manganese titanium oxide Mn2TiO5 (Cmc21, no. 36) by HSE06 => volume 11.3 Å³ per atom
Y2BeAlBO7 (P21, no. 4) by r2SCAN => shear modulus 95 GPa, Young's modulus 241 GPa